Calculated properties

cubic boron nitride, vanadium dopant on a boron site, charge +1, spin 1/2, about D2d symmetry, nucleus: B with 4 N at 1.54 to 1.57 Å, 2.62 Å from the atom with the most spin, mean of 4 alike | HSE06 (remark: in a test radical the isotropic part was over 25% off the all-electron value) | smallest-magnitude principal value of the ¹¹B hyperfine tensor -1.14 MHz | ¹¹B principal hyperfine component A_2 (intermediate in magnitude) -1.58 MHz | largest-magnitude principal value of the ¹¹B hyperfine tensor 2.52 MHz | part of the ¹¹B hyperfine constant a_iso due to core-electron spin polarization 0.02 MHz